{"compound": "CHCCHC* → CCHCC* + H* on Ru(10-15)", "method": "optB88-vdW//rev-vdW-DF2", "remark": "not checked against measurements", "reaction energy (each species adsorbed separately) [eV]": 0.00}
{"compound": "model SiOCH: methylated a-SiO2, 2.8 Si-CH3 nm⁻², 1.4 OH nm⁻²", "system": "reaction nPrCOOH → C4H7O2* + H* (by O-H scission, opening one of the surface's Si-O bonds; nPrCOOH = butanoic acid), 1.45 nm² cell", "method": "optB88-vdW//r2SCAN+rVV10", "remark": "not checked against measurements; one patch of a glass that a learned potential made; the slab may have a lower form", "reaction energy (from the separated reactants to the adsorbed products) [eV]": -0.06}
{"compound": "the reaction CH3O* → CH3* + O* on Mo(111)", "method": "rev-vdW-DF2", "remark": "not checked against measurements", "reaction energy (each species adsorbed separately) [eV]": -1.02}
{"compound": "H-passivated Si(100)-2×1 with each dimer atom bonded to one H", "system": "reaction Si-H* + PH2(tBu) → Si-PH(tBu)* + H2 (PH2(tBu) = (tert-butyl)phosphine), 1.18 nm² cell", "method": "rev-vdW-DF2//r2SCAN+rVV10", "remark": "not checked against measurements; the gaseous product is hardly bound there", "reaction energy (from the separated reactants to the adsorbed products) [eV]": -0.07}
{"compound": "reaction of surface-bound MoO(NH)Cl3 with one hydrogen adatom that leaves MoO(NH)Cl2 and HCl adsorbed on the Mo/N-terminated (001) face of beta-phase Mo2N", "method": "rev-vdW-DF2", "remark": "this method puts whole depositions too far uphill", "reaction energy (each species adsorbed separately) [eV]": 1.06}
{"compound": "reaction CpH* → (Cp)* + H* on N-terminated ε-TaN(10-11)", "method": "RPBE//rev-vdW-DF2", "remark": "not checked against measurements", "reaction energy (each species adsorbed separately) [eV]": -0.47}
{"compound": "SiCl2* → SiCl* + Cl* on W(110)", "method": "optB88-vdW//rev-vdW-DF2", "remark": "not checked against measurements", "reaction energy (each species adsorbed separately) [eV]": -1.26}